DFT results

| Compound | Symmetry | Method | Heat of formation [eV/atom] |
|---|---|---|---|
| MgCdSn2O4 | P4mm | DFT (LDA) | -1.69 |